reaction chain-C6* → CCCCC* + C* on Si-terminated C54-TiSi2(111), chain-C6: a chain of bare carbon atoms
functional: harmonic transition-state theory on RPBE//rev-vdW-DF2
remark: the surface itself rearranges
log10(k_f/s⁻¹) at 200 °C: -1.1
log10(k_f/s⁻¹) at 300 °C: 1.5
log10(k_f/s⁻¹) at 400 °C: 3.3
base-10 logarithm of the per-site reverse rate constant in s⁻¹ at 300 °C and unit coverages: -0.9

HfO₂/Si(001) interface with a nearby oxygen vacancy, 3.2 Å into the amorphous HfO2 from interface 2, the lower (001) face of Si against HfO2, at a site bonded to 3 Hf, Fermi level at the VBM of Si, against O2 molecules
functional: HISS
remark: one site in one model; not checked against measurements
ΔH_f (q = +1): 5.78 eV
ΔH_f (q = 0): 7.03 eV